DFT results

We ran r²SCAN on an In atom (neighbours O at 2.07, 2.08, 2.15, 2.18 and 2.25 Å; nearest metal Zn at 2.97 Å; 4.83 Å from the defect) at an O vacancy (charge +1; the missing O was bonded to 1 In and 2 Zn; nearest metals Zn at 1.6 Å, In at 2.0 Å, Zn at 2.5 Å, Zn at 3.3 Å and Zn at 3.4 Å) in amorphous phase of In-Ga-Zn-O with 2:1:3 cation stoichiometry (remark: not checked against measurements; a learned potential made the glass; the structure isn't a minimum in HSE06; it may ionize in a larger cell; this method's Ga and In couplings were 30 to 70% too small in two measured radicals; the isotropic part lacks core polarization; this form is never the stable one in HSE06) and found that its isotropic ¹¹⁵In hyperfine coupling is 89.5 MHz, its principal ¹¹⁵In hyperfine value (smallest in size) is 88.2 MHz, its principal ¹¹⁵In hyperfine value (middle in size) is 88.2 MHz and its principal ¹¹⁵In hyperfine value (largest in size) is 92.0 MHz.
When an O atom (bonded to 2 Ga and 1 Zn; 3.12 Å from the defect) (the higher in coupling of 2 such) at an O vacancy (charge +2; the missing O was bonded to 1 In and 2 Ga; nearest metals In at 2.2 Å, Ga at 3.0 Å, Ga at 3.0 Å, Zn at 3.1 Å and Ga at 3.4 Å) in amorphous phase of In-Ga-Zn-O with 1:1:2 cation stoichiometry is calculated with LAK on r2SCAN geometries (remark: such values missed their lab check; a learned potential made the glass), the quadrupole coupling C_Q of ¹⁷O is 3.87 MHz.
We ran r2SCAN ΔSCF on an In atom (with a share of the trapped electrons; neighbours O at 2.08, 2.19, 2.27 and 2.47 Å; nearest metal In at 2.82 Å; 1.87 Å from the defect) at an O vacancy (charge 0; the missing O was bonded to 3 In and 1 Ga; nearest metals In at 1.9 Å, In at 2.0 Å, In at 2.5 Å, Ga at 2.5 Å and Ga at 2.9 Å) in amorphous InGaZnO4 (a-InGaZnO4) (remark: not checked against measurements; a learned potential made the glass) and found that its core-level In 3d binding-energy shift (relative to its element's mean in the defect-free film) is -0.45 eV.
When Cl migration by the interstitial mechanism in Cu (Fm-3m) (under 1 bar each of HCl and H2, as if the solution stayed dilute and no compound formed) is calculated with PBEsol + harmonic transition-state theory on rescaled r2SCAN geometries and vibrations (remark: not checked against measurements; the small cell strains the interstitial, raising its energy; the small cell strains the saddle, raising its energy), the log10 of the permeability in atoms/(m s) (100 °C) is -54.6, the log10 of the permeability in atoms/(m s) (400 °C) is -22.5 and the log10 of the permeability in atoms/(m s) (800 °C) is -7.6.
We ran ωB97M-V//ωB97X-D3(BJ) on the gas-phase dissociative electron attachment e⁻ + RhMe(CO) → Rh(CO)⁻ + CH3 (remark: not checked against measurements) and found that its thermochemical threshold energy at 0 K is 1.27 eV.
When the reaction Ru(EtCp)(dmpd)* → Ru(EtCp)* + dmpd* on Ru(0001) precovered with 10.1 H per nm² (1.59 nm² cell, dmpd: 2,4-dimethylpentadienyl) is calculated with harmonic transition-state theory on rev-vdW-DF2 (remark: this method missed its lab check on clean surfaces' barriers; the search may have missed a lower arrangement of the layer; only an estimate, as no saddle converged; may be too fast, as any rise to the separated fragments isn't counted; further bonds break past the saddle), the log10 of the forward rate constant in s⁻¹ (200 °C) is 6.9, the log10 of the forward rate constant in s⁻¹ (300 °C) is 8.0 and the log10 of the forward rate constant in s⁻¹ (400 °C) is 8.8.
When the reaction Ru(tmm)(CO)3(g) + 1/3 Si3H8(g) → RuSi(s) + 2 C2H4(g) + 3 CO(g) + 1/3 H2(g) (tmm: trimethylenemethane) is calculated with ωB97M(2) with measured sublimation enthalpies and rev-vdW-DF2's formation energy of the solid (remark: the same calculation in ωB97M-V missed its lab check), the reaction enthalpy at 298 K is 0.63 eV.
We ran r2SCAN+rVV10 on bis(ethylcyclopentadienyl)ruthenium adsorbed on a full inhibitor layer of 3-hexyne (bound by hexyne + H* → C6H11*; 2.5 per nm²) on OH-terminated amorphous HfO2 (6.7 OH nm⁻²) (1.19 nm² cell) (remark: not checked against measurements; one patch of a glass that a learned potential made) and found that its molecular adsorption energy (negative if bound) is -0.78 eV.
When the initial uptake of bis(ethylbenzene)molybdenum after the inhibitor acetic acid (100 Pa; a layer with a one-molecule gap in each cell wherever it stays) on bare W(110) surface versus an amorphous Si3N4 surface with 4.3 NH2 per nm² and 4.3 NH per nm² (precursor at 10 Pa) is calculated with transition-state theory on rev-vdW-DF2//r2SCAN+rVV10 (no better than guessing on published processes) (remark: this method missed its lab check on sticking probabilities; first steps on ideal surfaces, not a film's selectivity; one patch of a glass that a learned potential made; the slab has a lower form; this approach missed its lab check on selectivity; uptake on Si3N4 is rough; uptake on W(110) is rough), the log10 of the uptake rate on W(110) over that on Si3N4 (150 °C) is -3.2, the log10 of the uptake rate on W(110) over that on Si3N4 (250 °C) is -2.6 and the log10 of the uptake rate on W(110) over that on Si3N4 (350 °C) is -2.2.
We ran HSE06 on r2SCAN geometries on an O atom (neighbours Ga at 1.86 Å (which has 5 O), Ga at 1.91 Å (3 O), Ga at 1.95 Å (5 O); 2.29 Å from the defect) at an O vacancy holding one H (charge -1; as H on metal; the missing O was bonded to 3 Ga; nearest metals Ga at 1.9 Å, Ga at 2.0 Å, Ga at 2.6 Å, Ga at 3.2 Å and Ga at 3.4 Å) in amorphous indium gallium oxide with an atomic In:Ga ratio of 1:5 (remark: such values missed their lab check; a learned potential made the glass; metals trap two of the electrons, and in HSE06 such forms are almost never as stable as charge +1) and found that its quadrupole coupling C_Q of ¹⁷O is 3.57 MHz and its field-gradient asymmetry η is 0.39.
When a short-circuited Ru(0001)/ZrO2(111)/Ru(0001) capacitor with a polar Pca2_1 film (6 cation planes thick, hcp Ru strained to fit the film, abrupt single-domain model, polarization counted from cubic fluorite, at the interface that the polarization points away from) is calculated with r2SCAN+rVV10 (remark: not checked against measurements), the areal density of contacts from the film's O to the electrode's Ru is 10.9 per nm², the shortest length of contacts from the film's O to the electrode's Ru is 1.98 Å, the mean length of contacts from the film's O to the electrode's Ru is 2.17 Å, the areal density of contacts from the film's Zr to the electrode's Ru is 32.8 per nm², the shortest length of contacts from the film's Zr to the electrode's Ru is 2.96 Å and the mean length of contacts from the film's Zr to the electrode's Ru is 3.44 Å.
When a parallel bilayer of CdI2-type ZnCl2 on H-MoTe2 in AbA CaB stacking (sites lettered from the bottom, anions in capitals, strained to a common lattice) is calculated with HSE06 on r2SCAN+rVV10 geometries (remark: not checked against measurements), the valence band maximum relative to the vacuum above (at K) is -5.069 eV, the share of the valence band maximum on layer 1 from the bottom is 100 %, the share of the valence band maximum on layer 2 from the bottom is 0.00 %, the conduction band minimum relative to the vacuum above (at K) is -3.541 eV, the share of the conduction band minimum on layer 1 from the bottom is 100 % and the share of the conduction band minimum on layer 2 from the bottom is 0.00 %.
When a Si atom (in SiH2; bonded to 2 H, and to Co and 2 Si of the surface) of reacted SiH2I2 (split into SiH2 (on Co and Si) and 2 × I (on Co and Si)) on adsorbate-free CoSi2(111) cut to expose an intact Si-Co-Si sandwich layer (coverage 0.91 per nm²) is calculated with PBEsol ΔSCF on r2SCAN+rVV10 geometries (remark: not checked against measurements; other products may be lower), the core-level Si 2p3/2 binding-energy shift (relative to Si bonded to 2 H and 2 I in gaseous SiH2I2, after adding the adsorbate-free surface's work function) is -3.22 eV.
When the point defect W(i) in 4H-carborundum (net spin 1 μB at charge +1 and 0 μB at charge 0) is calculated with HISS (remark: this method missed its lab check), the transition level above valence band (+1/0) is 2.41 eV and the transition level below conduction band (+1/0) is 1.27 eV.
We ran a mean-field microkinetic model on rev-vdW-DF2 (worse than guessing on published processes) on thermal ALD Ir on Ir(111), pulse sequence IrH(CO)4 → O2 → NH3 (doses: 10 Pa for 2 s then 100 Pa for 10 s then 100 Pa for 10 s, with 5 s purges) (remark: this model missed its lab check; the model has no sink for the precursor's carbon, so any that stays limits growth; the film may be impure) and found that its lowest temperature of the ALD window (scanned from 50 to 400 °C) is 50 °C.
We ran r²SCAN on an H atom (neighbours In at 1.77 Å (which has 4 O), Ga at 1.94 Å (4 O); nearest O at 2.34 and 2.50 Å) at interstitial H (charge -1; as H on metal; nearest metals In at 1.8 Å, Ga at 1.9 Å, Ga at 3.2 Å, In at 3.3 Å and Ga at 3.7 Å) in amorphous indium gallium oxide with an atomic In:Ga ratio of 1:2 (remark: such values missed their lab check, which had only other elements; a learned potential made the glass; usually not the lowest form at this charge) and found that its quadrupole coupling C_Q of ²H is 0.076 MHz and its field-gradient asymmetry η is 0.07.
When a C atom (in C13H17HfO; bonded to 3 H and O) of the adsorbed product of the step O-H* + Hf(MeCp)2Me(OMe) → O-Hf(MeCp)2(OMe)* + CH4 on SiO2(101) (α-cristobalite, single SiOH: 4.9 nm⁻²) (coverage 0.61 per nm²) is calculated with r2SCAN ΔSCF on r2SCAN+rVV10 geometries (remark: not checked against measurements; the product may have lower forms), the core-level C 1s binding-energy shift (relative to C bonded to 3 H and O in gaseous Hf(MeCp)2Me(OMe)) is 0.27 eV, the initial-state part of the C 1s shift (relative to C bonded to 3 H and O in gaseous Hf(MeCp)2Me(OMe)) is 0.89 eV and the final-state (screening) part of the C 1s shift (relative to C bonded to 3 H and O in gaseous Hf(MeCp)2Me(OMe)) is -0.62 eV.
When the gas-phase reaction MoO2Br2 + SiH(NH2)3 → MoH(O)(OSi(NH2)3)Br2 (second reactant: a molecular model of a hydride on nitride; surface modeled: silicon nitride) is calculated with PW6B95-D3(BJ)//ωB97X-D3(BJ) (remark: not checked against measurements; the new group bends back onto the metal, which a surface may not allow), the reaction enthalpy at 298 K is -113.1 kJ/mol.
We ran ωB97M-V//ωB97X-D3(BJ) on the gas-phase dissociation Al(SiMe3)Cl⁺ (rearranged) → AlCl⁺ + SiMe3 (remark: not checked against measurements; unsure, as CCSD(T) disagrees) and found that its dissociation energy at 0 K is 4.60 eV.
We ran r²SCAN on a vacancy of Si in beta-Si3N4 (P63/m) (charge -4) (remark: such values missed their lab check; the frozen core may make Si's shifts 10 to 20% too large) and found that its initial-state Si 2p binding-energy shift from the perfect crystal (one atom 0.5 Å from the defect's centre) is -2.86 eV, its initial-state Si 2p binding-energy shift from the perfect crystal (one atom 2.7 Å from the defect's centre) is -2.84 eV, its initial-state Si 2p binding-energy shift from the perfect crystal (mean over 2 atoms 3.0 Å from the defect's centre) is -1.71 eV, its initial-state Si 2p binding-energy shift from the perfect crystal (mean over 2 atoms 3.1 Å from the defect's centre) is -1.69 eV, its initial-state Si 2p binding-energy shift from the perfect crystal (mean over 2 atoms 3.3 Å from the defect's centre) is -2.71 eV and its initial-state Si 2p binding-energy shift from the perfect crystal (one atom 3.4 Å from the defect's centre) is -1.63 eV.
When GaN (space group P63mc) with 2.08% Zn occupancy of the Ga sites (9.2×10²⁰ Zn atoms per cm³) (periodic array of neutral dopants, at the undoped r2SCAN lattice, no spin-orbit coupling) is calculated with HSE06 on r2SCAN geometries (remark: not checked against measurements), the number of free holes per dopant is 1 and the calculated band gap of the undoped host is 3.197 eV.
We ran r2SCAN+rVV10 on rescaled r2SCAN geometries on interstitial F in Mo3Al (Pm-3n) (most stable site, F taken from F2 gas) (remark: not checked against measurements) and found that its solution energy (without zero-point energy) is 1.02 eV and its solution energy (with zero-point energy from r2SCAN) is 1.07 eV.
We ran PBEsol at r2SCAN's lattice on the point defect H(i) in zinc-blende GeSi (an ordered alloy, charge -1, C3v symmetry, local vibrational mode: the highest of 3, mainly a stretch of Si-H) (remark: rough, as the stretch pulls hard on its neighbours) and found that its harmonic wavenumber (64-site cell, one k-point) is 1336 cm-1.
We ran PBE0-D3(BJ)//ωB97X-D3(BJ) on neutral loss of CH3 on electron ionization of gas-phase CF3CH2CH3 (giving rearranged CF3CH2⁺ + 2e⁻) (parent molecule: 1,1,1-trifluoropropane) and found that its thermochemical threshold energy at 0 K is 12.82 eV.